Simulation summary

Cu2S [Pn-3m] | hybrid DFT (HSE06) | calculated band-gap energy: 2.6 eV; vs lab value: Cu2S (γ): band gap = 1.26 eV (80 K, indirect, converted from CdS, transmission and reflection)
Cs5SnBiP2 [P21/c] | hybrid DFT (HSE06) | calculated band-gap energy: 1.1 eV
CdBeGeO4 [Pnma] | hybrid DFT (HSE06) | calculated band-gap energy: 3.8 eV
Ni2WMoSe4Cl4 [P-6m2] | r2SCAN+rVV10 | calculated band-gap energy: 0.5 eV
Hf4Ta8BiSb2As [Pmm2], treated as non-magnetic | DFT (r2SCAN) | calculated band-gap energy: 0.0 eV
KCu3Re6Te3S8 [R3c] | DFT (r2SCAN) | calculated band-gap energy: 1.3 eV
VPS3 [C2/m] | r2SCAN+rVV10 | calculated band-gap energy: 1.6 eV
ordered InTe0.5S2.5 [Pnma] | hybrid DFT (HSE06) | calculated band-gap energy: 1.1 eV
Ag3IO6 [C2/m] | hybrid DFT (HSE06) | calculated band-gap energy: 0.0 eV
SnC2NH8I3 [Pm] | hybrid DFT (HSE06) | calculated band-gap energy: 1.4 eV
PdTe2 [Pnma] | DFT (PBEsol) | calculated band-gap energy: 0.0 eV; vs lab value: PdTe2 (C6, P-3m1): band gap = 0 eV (a metal, no gap)
LiCo4FeO8 [F-43m] | r2SCAN+U | calculated band-gap energy: 2.2 eV
calcium-ferrite-type CaGa2O4 [Pnma] | hybrid DFT (HSE06) | calculated band-gap energy: 5.1 eV
YGaTe2 [R-3m] | HSE06+D3 | calculated band-gap energy: 0.0 eV
LuCuTe2 [P3m1] | hybrid DFT (HSE06) | calculated band-gap energy: 1.3 eV
HfZr2O3 [P-62m] | DFT (r2SCAN) | calculated band-gap energy: 0.0 eV
Ga7Ti2V7O32 [P1] | hybrid DFT (HSE06) | calculated band-gap energy: 3.3 eV
KMgAl2P3 [P63mc] | hybrid DFT (HSE06) | calculated band-gap energy: 2.4 eV
Mg2VO3 [I4/mmm] | hybrid DFT (HSE06) | calculated band-gap energy: 2.5 eV
TlHg3Cd3SnAs3Se12 [P1] | hybrid DFT (HSE06) | calculated band-gap energy: 2.3 eV
cinnabar HgTe [P3121] | hybrid DFT (HSE06) | calculated band-gap energy: 1.3 eV; vs lab value: HgTe (F-43m): band gap = 0.0 eV (300 K)
BaSc3Te6 [C2/m] | DFT (r2SCAN) | calculated band-gap energy: 0.0 eV
Rb2Sc(HPO3)2Cl [P-3m1] | G0W0 with spin-orbit coupling | calculated band-gap energy: 8.2 eV
Mg3Zn3Mn2Mo7ON14 [P3m1] | hybrid DFT (HSE06) | calculated band-gap energy: 1.2 eV
MgSn3Te4 [R3m] | hybrid DFT (HSE06) | calculated band-gap energy: 1.1 eV
ScBO3 [Cmcm] | DD-RSH-CAM | calculated band-gap energy: 7.8 eV
LiAg2Ge [Fm-3m] | DFT (PBEsol) | calculated band-gap energy: 0.0 eV
LiInSb4 [F222] | hybrid DFT (HSE06) | calculated band-gap energy: 1.2 eV
NiVTeBr2 [P-3m1] | DFT (r2SCAN) | calculated band-gap energy: 0.0 eV
Ta6Si2O11 [P-3m1] | hybrid DFT (HSE06) | calculated band-gap energy: 0.9 eV
Sr2MgZn(CN2)4 [Pban] | r2SCANh | calculated band-gap energy: 4.9 eV
irarsite (IrAsS) [P213] | DD-r2SCANH with spin-orbit coupling | calculated band-gap energy: 2.2 eV